crystal, space group, system, method, maximum first-shell bond length around tellurium [Å], average transverse strain [%]
orthorhombic InGaSTe, No. 31, +3% uniaxial deformation along [100], DFT-PBEsol, 2.712, -1.177